First-principles data

When an O atom (neighbours In at 2.11 Å (which has 5 O), In at 2.17 Å (6 O), In at 2.26 Å (5 O), Zn at 2.27 Å (5 O)) in amorphous In-Zn-O with In:Zn = 2:1 (quenched sample no. 5, free of defects, convolved with a 1 eV broadening function, energies calibrated on the observed peak of ZnO) is calculated with r2SCAN with a full core hole (remark: such values missed their lab check; a learned potential made the glass), the onset of the O K-edge absorption (where the cross-section reaches 0.25 Mb) is 531.16 eV, the centroid of the O K-edge absorption (over 528 to 548 eV) is 537.97 eV, the peak energy of the O K-edge absorption (1st of 2 peaks) is 532.7 eV and the peak energy of the O K-edge absorption (2nd of 2 peaks) is 538.7 eV.
When a silicon–germanium defect pair (Si_Y–Ge_Y) in cubic yttrium oxide (charge +1, spin 1/2, on the Y site with 6 O at a mean 2.28 Å and the Y site with 6 O at a mean 2.28 Å, about C1 symmetry, nucleus: O with 1 Ge at 1.85 Å and 3 Y at 2.36 to 2.48 Å, 1.85 Å from the atom with the most spin) is calculated with r2SCAN on HSE06 geometries (remark: this charge is never the stable one; in a test radical the isotropic part was over 25% off the all-electron value), the isotropic ¹⁷O hyperfine coupling a is -29.9 MHz and the axial ¹⁷O hyperfine coupling b (A∥ = a + 2b) is -9.11 MHz.
When the O-doped Σ13 (510)[001] symmetric tilt grain boundary of bcc W (interstitial dopant, areal concentration 3.91×10¹⁸ m⁻²) is calculated with r2SCAN meta-GGA, the shortest O-W distance is 2.02 Å, the Bader charge of the O solute is -1.27 e and the expansion normal to the boundary, relative to the clean one is 0.17 Å.
When an In atom (neighbours O at 2.09, 2.17, 2.18, 2.22 and 2.23 Å; H at 1.94 Å; nearest metal Ga at 3.09 Å; 1.94 Å from the defect) at an O vacancy holding two H (charge +2; as one H on metal and a hydroxyl; the missing O was bonded to 4 In; nearest metals In at 2.1 Å, In at 2.2 Å, In at 2.5 Å, In at 2.6 Å and Ga at 3.6 Å) in amorphous In-Ga-O with In:Ga = 2:1 is calculated with r2SCAN meta-GGA (remark: not checked against measurements; a learned potential made the glass; without the cell's charged background, about 0.2 eV higher per unit of positive charge; with the core hole its sign may differ), the initial-state In 1s binding-energy shift (relative to its element's mean in the defect-free film) is 0.06 eV and the initial-state In 1s binding-energy shift (relative to the same atom without the defect) is 0.34 eV.
When a-In-Al-Zn-O (In:Al:Zn = 3:1:2) containing an H_i defect (realization no. 2 of the 154-atom cell, electron chemical potential at the CBM, atomic reference ½H2) is calculated with r2SCAN meta-GGA (remark: a learned potential made the glass; the activation energy is too high, to judge by measurements on In-Ga-Zn oxides), the lowest formation energy plus long-range migration barrier (charge +1) is 0.09 eV.
We ran HSE06 on r2SCAN+rVV10 geometries on (Sc, P) co-doped monoclinic HfO2 (P21/c) with 6.25% Sc and 6.25% P on the cation sites (unstressed, disorder represented by a single Hf28Sc2P2O64 quasirandom cell) (remark: not checked against measurements) and found that its calculated band gap (counting any defect levels) is 5.56 eV.
We ran PBEsol on HSE06 geometries on a titanium–gallium defect pair (Ti_Al–Ga_Al) in aluminum nitride (charge 0, spin 1/2, about C1 symmetry, nucleus: Al with 4 N at 1.88 to 1.90 Å, 3.0 Å from the atom with the most spin) (remark: the isotropic part lacks core polarization) and found that its isotropic ²⁷Al hyperfine coupling a is 11.9 MHz and its axial ²⁷Al hyperfine coupling b (A∥ = a + 2b) is 0.49 MHz.
We ran DFT (PBEsol) on Bi diffusion along the Σ5 (210)[001] symmetric tilt grain boundary in fcc Cu (remark: the same calculation in r2SCAN missed its lab check) and found that its segregation energy from its most stable site in bulk Cu (negative if bound) is -1.86 eV.
We ran r2SCAN meta-GGA on a free-standing [100] nanowire (d = 0.58 nm) of platinum dialuminide (space group #225) (Al6Pt3 per period, 9 atoms in total) and found that its mean change in bond length on relaxing from the ideal cut is -2.3 % and its largest distance between nuclei across the wire is 4.2 Å.
When a lithium–barium defect pair (Li_i–Ba_Hf) in monoclinic hafnium oxide (q = -1) is calculated with r2SCAN meta-GGA, the Bader charge of O (one atom 3.0 Å from the defect's centre) is -1.35 e, the Bader charge of O (mean over 2 atoms 3.2 Å from the defect's centre) is -1.33 e, the Bader charge of O (one atom 3.4 Å from the defect's centre) is -1.40 e, the Bader charge of O (one atom 3.9 Å from the defect's centre) is -1.27 e, the Bader charge of O (one atom 4.0 Å from the defect's centre) is -1.34 e and the Bader charge of O (one atom 4.1 Å from the defect's centre) is -1.39 e.
When the gas-phase dissociative electron attachment e⁻ + Cr(CO)4(NMe3) → Cr(CO)3(NMe3)⁻ + CO is calculated with ωB97M-V//ωB97X-D3(BJ) (remark: not checked against measurements; the double hybrid and the other functionals disagree), the thermochemical threshold energy at 0 K is 0.97 eV.
When Hf_Si defect 2.3 Å beneath the Mo/Si-terminated tetragonal MoSi2(110) surface is calculated with rev-vdW-DF2, the height of Hf above the clean surface's top atoms is -2.13 Å, the displacement of Hf from the lattice site is 0.15 Å, the distance from Hf to the nearest Mo is 2.65 Å, the distance from Hf to the nearest Si is 2.68 Å, the Bader charge of Hf is 1.22 e and the largest displacement of a host atom is 0.32 Å.
We ran r2SCAN meta-GGA on an H atom (neighbours Ga at 1.78 Å (which has 4 O), In at 1.85 Å (5 O); nearest O at 2.32 and 2.47 Å) at an O vacancy holding two H (charge 0; as two H on metals; the missing O was bonded to 2 In, 1 Ga and 1 Zn; nearest metals Zn at 1.7 Å, Ga at 2.0 Å, In at 2.8 Å, In at 2.8 Å and In at 3.2 Å) in amorphous In-Ga-Zn oxide (In:Ga:Zn = 3:2:1) (remark: such values missed their lab check, which had only other elements; a learned potential made the glass; includes a lasting rearrangement of the glass) and found that its quadrupole coupling C_Q of ²H is 0.070 MHz and its field-gradient asymmetry η is 0.11.
When B at a vacancy trap site in tantalum (space group #136) (most stable of the inequivalent Ta sites, vacancies equilibrated, in B2H6/H2 at 1 bar each, assuming no compound precipitates) is calculated with r2SCAN meta-GGA (remark: not checked against measurements), the log10 of the solubility in B atoms per host atom (100 °C) is -6.0.
When a single Ge adatom supported on a MoSe2 monolayer sheet is calculated with transition-state theory on HSE06//r2SCAN+rVV10 with r2SCAN+rVV10's prefactor (remark: the same calculation in r2SCAN+rVV10 missed its lab check on barriers; functionals disagree on its spin), the rate per path of hopping in the easiest direction (25 °C) is 2.1e+08 s⁻¹, the rate per path of hopping in the easiest direction (100 °C) is 1e+09 s⁻¹, the rate per path of hopping in the easiest direction (250 °C) is 5.9e+09 s⁻¹ and the rate per path of hopping in the easiest direction (400 °C) is 1.6e+10 s⁻¹.
We ran r2SCAN meta-GGA on interstitial C in NiSi (space group Pnma) (another low site, C next to 4 Si and 2 Ni, host Ni displaced off the lattice sites, 0.78 Å from the nearest ideal Ni site) and found that its Bader charge of C is -2.17 e and its Bader volume of C is 12.6 Å³.